Computed values

Within PET-MAD-S 1.6 (machine-learned potential), 8H-SiC (P6_3mc, hexagonal) (+1% biaxial strain in the (0001) plane) is found to have an elastic strain energy of 3.479 meV atom⁻¹ and a half-trace of the in-plane stress tensor (compression negative) of 5.293 GPa. Within PET-OMat-S (machine-learned potential), hcp Li (+3.6% shear strain between [11-20] and [1-100]) is found to have an elastic strain energy of 0.082 meV atom⁻¹ and a shear stress component of 0.044 GPa. RuCo3Si4 (R3) (+3% biaxial strain in the (0001) plane) was studied in MACE-MPA-0 (machine-learned potential), where its elastic strain energy equals 24.00 meV atom⁻¹ and its half-trace of the in-plane stress tensor (compression negative) equals 10.67 GPa. Mg3CdZn4O8 (magnesium cadmium zinc oxide) (Pm, monoclinic) (+1.5% shear strain between [001] and [010]) was studied in SevenNet-0+D3(BJ) (machine-learned potential), where its elastic strain energy equals 0.323 meV atom⁻¹ and its shear stress component equals 0.551 GPa.